Simulation summary

With r2SCAN meta-GGA, we obtain for the Fe-Co compound FeCo₂ (space group P-3m1, no. 164) (remark: doubtful: it includes the strain energy of another functional's geometry) a formation energy per atom of 0.01 eV atom⁻¹.
With DFT (PBE), we obtain for the indium lithium oxide In₃Li₅O₄ (space group C2/m, no. 12) a formation energy per atom of -1.18 eV atom⁻¹.
Calculations on wurtzite indium arsenide with DFT-LDA yield a formation energy per atom of -0.20 eV atom⁻¹. Experiment gives InAs (F-43m) a formation enthalpy of -58.6 kJ/mol, or -0.304 eV/atom (298 K).
Calculations on the Ru-Ir-Co compound RuIrCo₂ (space group P4/mmm, no. 123) with PET-OMat-S (machine-learned potential) yield a formation energy per atom of 0.09 eV atom⁻¹.
Calculations on the chromium tungsten nitride CrWN₂ (space group P6₃/mmc, no. 194) with MACE-MPA-0 (machine-learned potential) yield a formation energy per atom of -0.38 eV atom⁻¹.
Calculations on the indium gallium nitride InGa₂N₃ (space group P3m1, no. 156) with PET-MAD-S 1.6+D3(BJ) (machine-learned potential) yield a formation energy per atom of -0.47 eV atom⁻¹.
Calculations on BaSnGe₂O₇ (space group Imma, no. 74) with DFT (PBEsol) yield a formation energy per atom of -1.85 eV atom⁻¹.
Calculations on GeBi₂Se₂Te₂ (space group I-4m2, no. 119) with PET-OMAD-S (machine-learned potential) yield a formation energy per atom of -0.13 eV atom⁻¹.